Calculated properties

| compound | system | theory | remark | result |
|---|---|---|---|---|
| non-crystalline In–Ga–Zn oxide with [In]:[Ga]:[Zn] = 1:1:2 | H atom (neighbours Zn at 1.73 Å (which has 3 O), Zn at 1.96 Å (4 O); nearest O at 2.28 and 2.52 Å) at interstitial H (charge 0; as H on metal; nearest metals Zn at 1.7 Å, Zn at 2.0 Å, Ga at 2.6 Å, Ga at 3.3 Å and In at 3.3 Å) | LAK on r2SCAN geometries | a learned potential made the glass; the structure isn't a minimum in HSE06; this form is never the stable one in HSE06 | Ns↑ − Ns↓ in the atom's PAW sphere 0.194 electrons |
| am-Ga₂O₃ | O atom (neighbours Ga at 1.84 Å (which has 4 O), Ga at 1.95 Å (4 O), Ga at 2.06 Å (5 O); 3.09 Å from the defect) at an O vacancy holding one H (charge 0; as H on metal; the missing O was bonded to 3 Ga; nearest metals Ga at 1.6 Å, Ga at 2.0 Å, Ga at 2.1 Å, Ga at 3.3 Å and Ga at 3.4 Å) | HSE06 on r2SCAN geometries | a learned potential made the glass; this form is never the stable one in HSE06 | Ns↑ − Ns↓ in the atom's PAW sphere 0.006 electrons; l = 1 projected spin population in the atom's PAW augmentation sphere 0.037 electrons |
| non-crystalline In–Ga–Zn oxide with [In]:[Ga]:[Zn] = 1:2:1 | O atom (neighbours Ga at 1.80 Å (which has 3 O), Zn at 1.93 Å (4 O), In at 2.18 Å (6 O); 4.39 Å from the defect) at an O vacancy holding one H (charge 0; as H on metal; the missing O was bonded to 1 In and 2 Ga; nearest metals Ga at 1.9 Å, In at 2.1 Å, Ga at 2.6 Å, Zn at 2.7 Å and In at 3.3 Å) | LAK on r2SCAN geometries | a learned potential made the glass; this form is never the stable one in HSE06 | Ns↑ − Ns↓ in the atom's PAW sphere 0.003 electrons; l = 1 projected spin population in the atom's PAW augmentation sphere 0.043 electrons |
| low-density non-crystalline InGaZnO₄ (mass density 5.53 g/cm³) | Zn atom (neighbours O at 1.85, 1.85 and 2.11 Å; H at 1.82 Å; nearest metal Zn at 2.92 Å; 1.82 Å from the defect) at interstitial H (charge 0; as H on metal; nearest metals Zn at 1.8 Å, Zn at 1.8 Å, Zn at 2.8 Å, Ga at 3.1 Å and Ga at 3.1 Å) | HSE06 on r2SCAN geometries | a learned potential made the glass; the structure isn't a minimum in HSE06; this form is never the stable one in HSE06 | Ns↑ − Ns↓ in the atom's PAW sphere -0.006 electrons; l = 1 projected spin population in the atom's PAW augmentation sphere 0.025 electrons; on-site d spin population (PAW sphere) 0.042 electrons |
| non-crystalline In–Ga–Zn oxide with [In]:[Ga]:[Zn] = 1:4:1 | Ga atom (neighbours O at 1.84, 1.88, 1.99 and 2.22 Å; nearest metal Ga at 2.82 Å; 1.76 Å from the defect) at an O vacancy (charge +1; the missing O was bonded to 3 Ga; nearest metals Ga at 1.6 Å, Ga at 1.8 Å, Ga at 2.4 Å, Ga at 3.6 Å and Ga at 3.7 Å) | HSE06 on r2SCAN geometries | a learned potential made the glass; this form is never the stable one in HSE06 | Ns↑ − Ns↓ in the atom's PAW sphere 0.043 electrons; l = 1 projected spin population in the atom's PAW augmentation sphere 0.068 electrons; on-site d spin population (PAW sphere) 0.018 electrons |
| amorphous In-Ga oxide (In:Ga = 1:1) | O atom (neighbours Ga at 2.06 Å (which has 4 O), In at 2.12 Å (6 O), In at 2.27 Å (5 O), In at 2.29 Å (7 O); 3.04 Å from the defect) at an O vacancy (charge +1; the missing O was bonded to 1 In and 2 Ga; nearest metals Ga at 1.7 Å, Ga at 1.8 Å, In at 2.5 Å, In at 3.5 Å and In at 3.8 Å) | DFT-r2SCAN | a learned potential made the glass; this form is never the stable one in HSE06 | Ns↑ − Ns↓ in the atom's PAW sphere 0.005 electrons; l = 1 projected spin population in the atom's PAW augmentation sphere 0.051 electrons |
| amorphous Ga-Zn oxide (Ga:Zn = 1:1) | Ga atom (neighbours O at 1.81, 1.83, 1.83 and 1.89 Å; nearest metal Zn at 2.81 Å; 6.13 Å from the defect) at an O vacancy holding one H (charge 0; as H on metal; the missing O was bonded to 1 Ga and 2 Zn; nearest metals Zn at 1.5 Å, Zn at 2.1 Å, Ga at 2.7 Å, Ga at 3.0 Å and Ga at 3.4 Å) | DFT-r2SCAN | a learned potential made the glass; this form is never the stable one in HSE06 | Ns↑ − Ns↓ in the atom's PAW sphere 0.004 electrons; l = 1 projected spin population in the atom's PAW augmentation sphere 0.004 electrons; on-site d spin population (PAW sphere) 0.001 electrons |
| amorphous In-Ga-Zn oxide (In:Ga:Zn = 1:1:4) | Zn atom (neighbours O at 1.91, 1.98 and 2.01 Å; nearest metal Zn at 2.84 Å; 1.88 Å from the defect) at an O vacancy (charge +1; the missing O was bonded to 1 Ga and 2 Zn; nearest metals Ga at 1.7 Å, Zn at 1.9 Å, Zn at 2.8 Å, Ga at 3.3 Å and Zn at 3.4 Å) | HSE06 on r2SCAN geometries | a learned potential made the glass; this form is never the stable one in HSE06 | Ns↑ − Ns↓ in the atom's PAW sphere 0.037 electrons; l = 1 projected spin population in the atom's PAW augmentation sphere 0.044 electrons; on-site d spin population (PAW sphere) 0.005 electrons |